Computed values

Formula & Symmetry & Theory & Volume per atom [Å³/atom] \\
\hline
TaFe2B4 & Immm & r²SCAN & 8.6 \\